Computed values

formula & space group & system & functional & result \\
\hline
CoF$_{6}$Rh & C2 & - & r²SCAN+U & V/N 11.8 Å3/atom \\
CuS$_{2}$ScSeSn & Cmcm & - & r²SCAN shifted to the HSE06 gap & calculated onset–gap separation (E$_{onset}$ − E$_{gap}$) 0.76 eV; optical absorption edge at 10 μm⁻¹ (direct transitions only) 2.57 eV; absorption coefficient at 589 nm from direct transitions 1.4 per μm; ideal solar cell efficiency for a 0.5 μm thick absorber with direct absorption only 12.0 % \\
C$_{2}$SSc$_{6}$ & P$\bar{3}$1m & - & r2SCAN & V/N 19.0 Å3/atom \\
Ca2NiZn2 & Ibam & - & r2SCAN & R at λ = 450 nm 52 %; R at λ = 550 nm 52 %; R at λ = 633 nm 57 %; R at λ = 650 nm 59 % \\
BaMgSb$_{2}$Sn & Cmc2$_{1}$ & tin-119 Mössbauer spectra & r²SCAN+rVV10 & Sn Mössbauer shift δ (w.r.t. CaSnO$_{3}$ or SnO$_{2}$) 3.07 mm/s; electric quadrupole splitting at the tin nucleus 0.70 mm/s; Sn-site V$_{zz}$ -8.43 ×10²¹ V/m²; η of the EFG at Sn 0.15 \\
Cm$_{2}$BrCl$_{5}$ & Pm & - & r²SCAN+rVV10 & number of electrons in occupied 6d states per curium atom 1.7; number of electrons in occupied 5f states per curium atom 7.1; centre of the filled Cm 5f band with respect to the valence band maximum -1.61 eV; 4p orbital population per Br atom (occupied states) 5.3; normalized first moment of the occupied Br 4p projected density of states about the VBM -1.14 eV; 3p orbital population per Cl atom (occupied states) 5.4 \\
CoRu & Pmma & - & r2SCAN & interband contribution to ε$_{2}$ at 0.5 eV 128; interband contribution to ε$_{2}$ at 0.75 eV 96; interband contribution to ε$_{2}$ at 1 eV 83; interband contribution to ε$_{2}$ at 1.25 eV 64; interband contribution to ε$_{2}$ at 1.5 eV 57; interband contribution to ε$_{2}$ at 2 eV 42 \\
La2Ni2In3 & C2/m & - & r2SCAN & interband contribution to ε$_{2}$ at 3 eV 12; interband contribution to ε$_{2}$ at 5 eV 7.3 \\
CaWBO5 & C2/c & - & r²SCAN+U & average net Bader charge per Ca atom 1.62 e; average net Bader charge per W atom 2.92 e; average net Bader charge per B atom 2.43 e; average net Bader charge per O atom -1.39 e \\
Cl$_{6}$GaTiTl$_{2}$ & P$\bar{1}$ & - & r²SCAN+U+rVV10 & calculated direct band gap 1.70 eV; calculated SOC-corrected band gap 1.51 eV \\
Ni$_{9}$TaY$_{2}$ & P4/mmm & - & r2SCAN & density of states at the Fermi level 0.23 per eV per atom \\
Ca2LaAg3 & P4/mmm & - & r2SCAN & modulus of rigidity 16.5 GPa; elastic modulus 43.9 GPa; ν 0.33; density 5.79 g/cm3; K 42.5 GPa; elastic anisotropy index Aᵁ 0.43 \\
AsCs$_{2}$K & P6$_{3}$/mmc & - & r²SCAN + SOC & spin-orbit-induced spin splitting in the valence band 0.00 meV; valence-band linear Rashba/Dresselhaus spin-splitting coefficient 0.00 eV Å; spin-orbit-induced spin splitting in the conduction band 0.00 meV; coefficient α of the linear-in-k spin splitting in the conduction band 0.00 eV Å \\
In$_{2}$Se$_{3}$Zr & P2$_{1}$/m & - & r²SCAN+rVV10 & C$_{44}$ 25.2 GPa; C$_{55}$ 13.4 GPa; C$_{66}$ 5.2 GPa; C$_{15}$ 5.3 GPa; C$_{25}$ -0.7 GPa; C$_{35}$ 6.7 GPa \\
Sc2Cr2Ge2C & C2/m & - & r2SCAN & heat of formation -0.51 eV atom⁻¹ \\
Hf2ZrNi & P4/mmm & - & r2SCAN & magnitude of the Zr quadrupole coupling constant 6.62 MHz; Zr NQR frequency ν$_{NQR}$ (highest line) 1.99 MHz; Ni-site V$_{zz}$ -0.85 ×10²¹ V/m²; η of the EFG at Ni 0.00; magnitude of the Ni quadrupole coupling constant 3.31 MHz; Ni NQR frequency ν$_{NQR}$ (highest line) 1.66 MHz \\